Computed values

crystal & space group & case & method & result \\
\hline
La2Ir3CoSi4 & P-4m2, tetragonal & Ba replacing La, 1-in-6 replacement & r2SCAN+rVV10 & density of states within about 0.4 eV of the Fermi level 0.462 states/eV per atom \\
CaMgB8 & Pmn21, orthorhombic & - & r2SCAN & density 2.671 g/cm³; mean distance to the nearest neighbour 1.871 Å; lattice constant a 4.380 Å; lattice constant b 5.407 Å; lattice constant c 7.921 Å; mean distance from Mg to its 11 nearest neighbours 2.679 Å \\
HfZrMoZn & P4mm & V substituting for Zr, 1 in 8 & PET-OMAD-S (machine-learned potential) & substitution energy 0.57 eV \\
ScHf2Rh4Zn & R-3m & Al substituting for Zn, 1 in 4 & HSE06 & substitution energy -0.60 eV \\